r2SCAN meta-GGA gives rhombohedral La$_6$RuRh$_2$Pd (R3, No. 146) a shear elastic modulus of 15.7 GPa, a Young's modulus of 42.4 GPa, a Poisson's ratio ν of 0.35, a density ρ of 6.96 g/cm^3, a hydrostatic bulk modulus of 46.7 GPa and a universal anisotropy of 0.19.

r2SCAN meta-GGA predicts that tetragonal Nb$_6$MnFe (I4/mmm, No. 139) has a shear elastic modulus of 35.3 GPa, a Young's modulus of 97.9 GPa, a Poisson's ratio ν of 0.39, a density ρ of 8.33 g/cm^3, a hydrostatic bulk modulus of 141 GPa and a universal anisotropy of 0.79.

r2SCAN meta-GGA predicts that hexagonal Ti$_6$BSe$_2$ (P-62m, No. 189) has a shear elastic modulus of 86.3 GPa, a Young's modulus of 218 GPa, a Poisson's ratio ν of 0.26, a density ρ of 5.72 g/cm^3, a hydrostatic bulk modulus of 152 GPa and a universal anisotropy of 0.14.

r2SCAN meta-GGA gives orthorhombic Sc$_3$Rh$_4$Si$_4$ (Immm, No. 71) a shear elastic modulus of 79.5 GPa, a Young's modulus of 206 GPa, a Poisson's ratio ν of 0.30, a density ρ of 6.40 g/cm^3, a hydrostatic bulk modulus of 170 GPa and a universal anisotropy of 0.25.

r2SCAN meta-GGA gives tetragonal YZrCu$_2$ (P4/mmm, No. 123) a shear elastic modulus of 36.6 GPa, a Young's modulus of 97.3 GPa, a Poisson's ratio ν of 0.33, a density ρ of 6.71 g/cm^3, a hydrostatic bulk modulus of 94.4 GPa and a universal anisotropy of 0.27.

r2SCAN+U predicts that monoclinic CaLaV$_2$O$_6$ (Pm, No. 6) has a shear elastic modulus of 95.4 GPa, a Young's modulus of 244 GPa, a Poisson's ratio ν of 0.28, a density ρ of 5.46 g/cm^3, a hydrostatic bulk modulus of 186 GPa and a universal anisotropy of 0.07.

r2SCAN meta-GGA gives tetragonal ordered Mg$_{0.2}$Cd$_{0.8}$O (I-4, No. 82) a shear elastic modulus of 21.4 GPa, a Young's modulus of 60.4 GPa, a Poisson's ratio ν of 0.41, a density ρ of 6.02 g/cm^3, a hydrostatic bulk modulus of 111 GPa and a universal anisotropy of 2.6.

r2SCAN meta-GGA predicts that Ir2ZnAl8 (C2/m) has a shear elastic modulus of 72.7 GPa, a Young's modulus of 185 GPa, a Poisson's ratio ν of 0.27, a density ρ of 6.55 g/cm^3, a hydrostatic bulk modulus of 133 GPa and a universal anisotropy of 0.23.